The point defect Fe_{Mo} in TaMoN (space group P4/nmm, tetragonal) (substitution level 1/8) was studied in r2SCAN (remark: doubtful), where its substitution energy equals 0.77 eV.
The point defect As_{Se} (next to 4 In) in CaMnIn4Se8 (space group R3m, rhombohedral) (substitution level 1/16) was studied in LDA (remark: doubtful: it includes the strain energy of another functional's geometry), where its substitution energy equals 0.95 eV.
The point defect Sn_{W} (site 2 of 3) in TaW3N4 (space group Pmm2, orthorhombic) (substitution level 1/12) was studied in HSE06 (remark: doubtful: the cell isn't fully relaxed), where its substitution energy equals 2.45 eV.
Within HSE06, Pd substituting for Bi (site 2 of 2) in rhombohedral BaBiO3 (space group R-3) (1 in 8) is found to have a substitution energy of 1.98 eV.
The point defect Hg_{Ga} (site 1 of 3) in ordered In0.25Ga0.75As (space group Pm, monoclinic) (substitution level 1/12) was studied in PET-OMAD-S (machine-learned potential), where its substitution energy equals 1.10 eV.
Within PBEsol, the point defect Sc_{Ti} in TiTaAl4 (space group Cmcm, orthorhombic) (substitution level 1/6) is found to have a substitution energy of -0.12 eV.
Within r2SCAN, P substituting for As in chalcopyrite CdGeAs2 (space group I-42d) (1 in 16) is found to have a substitution energy of 0.00 eV.
Within r²SCAN+SOC, the point defect Bi_{Nb} in Nb3Te4 (space group P63/m, hexagonal) (substitution level 1/12) (remark: doubtful: it includes the strain energy of another functional's geometry) is found to have a substitution energy of 2.76 eV.
Within HSE06, the point defect Sr_{K} in K2ScRuO6 (space group Fm-3m, cubic) (substitution level 1/8) (remark: doubtful: it includes the strain energy of another functional's geometry) is found to have a substitution energy of -4.28 eV.
The point defect Sb_{Te} (next to 4 Ag and 2 Bi) in Ag3BiTe4 (space group C2/m, monoclinic) (substitution level 1/12) was studied in r2SCAN, where its substitution energy equals 0.63 eV.
Hf substituting for Zr (site 2 of 2) in CaZr3N4 (space group P63/mmc) (1 in 18) was studied in r²SCAN+SOC (remark: doubtful: it includes the strain energy of another functional's geometry), where its substitution energy equals -0.08 eV.
Within HSE06, the point defect Mn_{Nb} in NbCoAl (space group I4mm, tetragonal) (substitution level 1/9) (remark: doubtful: it includes the strain energy of another functional's geometry) is found to have a substitution energy of 0.77 eV.